* CH<sub>3</sub>CH<sub>2</sub>I* dissociation into CH<sub>3</sub>CHI* + H* on the Rh(111) surface at an acac coverage of 1.9 nm⁻², 1.57 nm² cell, acac: acetylacetonate: RPBE//rev-vdW-DF2 (remark: any barrier to entering the layer is left out) apparent activation barrier, referenced to the gas-phase reactant 1.29 eV